crystal  symmetry  case  method  result
S4TaW  R3m  P_S (site 4 of 4), 1-in-16 replacement  rVV10  average DOS within approximately ±0.4 eV of the Fermi level 0.351 states/eV per atom
Ag2LiS4Sb  I-4  Ag_Sb[0], 32 atoms per supercell  DFT-r2SCAN  computed maximum bandgap in the neighbourhood of the Fermi energy 0.620 eV; computed energy gap between occupied and unoccupied states 0.000 eV
IrRh6Zn  P4/mmm  V_Ir[0], 32 atoms per supercell  DFT-r2SCAN  average displacement of first-nearest-neighbor atoms away from the defect site -0.028 Å; largest displacement of a host atom 0.041 Å
Ni2TeY2  P-6m2  V_Te[0], 35 atoms per supercell  HISS  average DOS within approximately ±0.4 eV of the Fermi level 0.608 states/eV per atom